| compound | symmetry | method | remark | ΔH_mix relative to Al2O3 (P63/mmc) and In2O3 (P63/mmc) [meV per atom] |
|---|---|---|---|---|
| orthorhombic Al3In5O12 | Imm2 | GGA-PBEsol | doubtful: the cell and its end members may not have kept one structure | 126.1 |
| AlIn3O6 | Imm2 | SevenNet-0 (machine-learned potential) | doubtful: the cell and its end members may not have kept one structure | 139.5 |